First-principles data

rhombohedral Sc<sub>3</sub>RhO<sub>6</sub> (space group R-3), gap: HSE06, wavelength: 589, thickness: 500
functional: HSE06 (with PBE's spin-orbit coupling added)
theoretical offset of the smallest direct gap above the band gap in the presence of spin-orbit interaction: 0.00 eV

monoclinic CsLiPtSe<sub>3</sub> (space group P2<sub>1</sub>/m), gap: HSE06, wavelength: 589, thickness: 500
functional: HSE06 (with PBE's spin-orbit coupling added)
theoretical offset of the smallest direct gap above the band gap in the presence of spin-orbit interaction: 0.30 eV

orthorhombic Mg<sub>3</sub>Be<sub>2</sub>Te<sub>5</sub> (space group Cmc2<sub>1</sub>), gap: HSE06, wavelength: 589, thickness: 500
functional: HSE06 (with PBE's spin-orbit coupling added)
theoretical offset of the smallest direct gap above the band gap in the presence of spin-orbit interaction: 0.09 eV

triclinic Rb<sub>2</sub>Ag(CN)<sub>2</sub> (space group P-1), gap: HSE06, wavelength: 589, thickness: 500
functional: HSE06 (with PBE's spin-orbit coupling added)
theoretical offset of the smallest direct gap above the band gap in the presence of spin-orbit interaction: 0.04 eV